DFT results

crystal; system; theory; remark; result
near-interface W_In plus H in an a-HfO2/a-In3GaZn2O8 stack; distance from interface 1 into the amorphous In3GaZn2O8: 6.6 Å; HSE; one site in one model; net spin magnetic moment in charge state +4 0.00 μB
Cl on S's site with added H near the interface of amorphous HfO2 on monolayer MoS2; 1.3 Å inside the MoS2 monolayer, measured from interface 1; HSE06+D3(BJ); one site in one model; net spin magnetic moment in charge state +2 0.00 μB
N on Se's site in free-standing monolayer WSe2 (2H) under 4% biaxial tension; -; HSE; such sites, shapes and spins missed their lab check; "net magnetic moment from spin at q = +1 0.0 μB; nearest-neighbor distance of the N atom (to W) in the +1 charge state 2.00 Å; atomic charge of N by Bader partitioning, total charge +1 -1.31 e; net magnetic moment from spin at q = 0 1 μB; nearest-neighbor distance of the N atom (to W) in the 0 charge state 2.01 Å; atomic charge of N by Bader partitioning, total charge 0 -1.31 e"
Ni_ad on free-standing ML 2H-MoS2; -; HSE; such sites, shapes and spins missed their lab check; "net magnetic moment from spin at q = +1 1 μB; nearest-neighbor distance of the Ni atom (to S) in the +1 charge state 2.24 Å; Δz of Ni above the outermost atomic plane (q = +1) 1.24 Å; atomic charge of Ni by Bader partitioning, total charge +1 0.64 e; net magnetic moment from spin at q = 0 0.0 μB; nearest-neighbor distance of the Ni atom (to S) in the 0 charge state 2.11 Å"